F at the Σ5 (310)[001] symmetric tilt grain boundary in fcc Au, substituting for Au 2.4 Å from the boundary plane, one solute atom per 0.54 nm²; r2SCAN (remark: this method missed its lab check; the solute relaxes over 1 Å off that site); segregation energy from a substitutional site in bulk Au (negative if bound) -0.21 eV